r2SCAN gives the extrinsic-type stacking fault on the (111) plane of SiC (silicon carbide) [F-43m] (periodic images 48 Å apart) (remark: not checked against measurements; a shift away from the gap comes only from the repetition; not converged with the faults' spacing) a calculated narrowing of the energy gap Eg of 0.013 eV, a ΔE_VBM (E_VBM minus that of the perfect crystal) of 0.053 eV and a conduction band offset relative to the perfect crystal (positive upward) of 0.040 eV.